First-principles data

[HSE06] c-BN, chromium on the boron site, charge -1, spin 2, about Cs symmetry, nucleus: B with 4 N at 1.51 to 1.58 Å, 2.61 Å from the atom with the most spin, mean of 2 alike (remark: in a test radical the isotropic part was over 25% off the all-electron value): ¹¹B Fermi contact term A_iso = 4.48 MHz, ¹¹B anisotropic hyperfine constant b (A∥ = a + 2b) = 1.17 MHz